| formula | space group | system | theory | remark | result |
|---|---|---|---|---|---|
| In2BPAs2 | I-4m2, tetragonal | - | SevenNet-0 (machine-learned potential) | without LO-TO splitting | top optical phonon 660 cm⁻¹ |
| MgZnO2 | R3m, rhombohedral | (0001) biaxial strain, ε = +1.5% | PET-MAD-S 1.6 (machine-learned potential) | - | energy relative to the unstrained cell 4.546 meV/atom; mean in-plane stress, positive in tension 3.953 GPa |